Calculated properties

[AM05] NiSi [Pmmn]: D(E) averaged from about 0.4 eV below to about 0.4 eV above EF = 0.281 states/eV per atom
[r2SCAN+D3(BJ)] Mo₂Ta₂S₇Te [P3m1], -0.5% uniaxial deformation along [1-100]: D(E) averaged from about 0.4 eV below to about 0.4 eV above EF = 0.349 states/eV per atom, E(ε) − E(0) = 0.325 meV atom⁻¹, tension-positive uniaxial stress = -0.934 GPa
[PBEsol] GaPdNb₆ [P-3]: D(E) averaged from about 0.4 eV below to about 0.4 eV above EF = 1.014 states/eV per atom, energy relative to the Pm-3 ordering = -21.51 meV atom⁻¹
[SCAN+rVV10] TiPt3Se6Te2 [P3m1]: D(E) averaged from about 0.4 eV below to about 0.4 eV above EF = 0.289 states/eV per atom, DOS spin polarization near EF = 18.45 %, largest local magnetic moment (spin contribution) = 0.191 μ_B
[MN15-L] CrVB₂ [C2/m]: D(E) averaged from about 0.4 eV below to about 0.4 eV above EF = 0.516 states/eV per atom
[r2SCAN] Pt₄Zr₂HfGe₄ [Immm], under 2 GPa (remark: doubtful: the average over energy may be far from the value at the Fermi level itself, and can even change the other way): D(E) averaged from about 0.4 eV below to about 0.4 eV above EF = 0.304 states/eV per atom
[r2SCAN] Y₄SiPTeSe [Imma], ordered, space group C2/m, 50% unlike pairs: D(E) averaged from about 0.4 eV below to about 0.4 eV above EF = 0.267 states/eV per atom, energy relative to the P2/m ordering = 2.103 meV atom⁻¹
[OFR2] In3AsSb2 [P-3m1], -0.8% uniaxial strain along [0001]: D(E) averaged from about 0.4 eV below to about 0.4 eV above EF = 0.534 states/eV per atom
[r2SCAN+SOC] Pd₂ScSb [P6₃/mmc]: D(E) averaged from about 0.4 eV below to about 0.4 eV above EF = 0.536 states/eV per atom, total energy with respect to the Fm-3m structure = 20.06 meV atom⁻¹
[OFR2] W₄BC [P2/c], (100) in-plane biaxial strain of +1.5%, no out-of-plane cell relaxation: D(E) averaged from about 0.4 eV below to about 0.4 eV above EF = 0.457 states/eV per atom
[PBEsol] Mo₁₁Nb [Immm]: D(E) averaged from about 0.4 eV below to about 0.4 eV above EF = 0.594 states/eV per atom
[r2SCAN] CdZnCa₄ [P4/nmm]: D(E) averaged from about 0.4 eV below to about 0.4 eV above EF = 0.721 states/eV per atom
[r2SCAN] Cu2ZnSnS3Se [Cc], +3% biaxial strain in the (001) plane: D(E) averaged from about 0.4 eV below to about 0.4 eV above EF = 0.296 states/eV per atom, E(ε) − E(0) = 11.70 meV atom⁻¹, mean in-plane stress σ∥ (positive = tensile) = 3.117 GPa
[HSE06+D3(BJ)] TiMo₂WSe₈ [P3m1], +3.6% axial strain along [11-20] at fixed cross-section: D(E) averaged from about 0.4 eV below to about 0.4 eV above EF = 0.086 states/eV per atom, E(ε) − E(0) = 14.25 meV atom⁻¹, tension-positive uniaxial stress = 6.328 GPa
[PBEsol] Ga₂Hf₇O₆ [C2/m]: D(E) averaged from about 0.4 eV below to about 0.4 eV above EF = 0.289 states/eV per atom
[v2-sregTM] PtHf₃S₄Te₄ [P2/m]: D(E) averaged from about 0.4 eV below to about 0.4 eV above EF = 0.277 states/eV per atom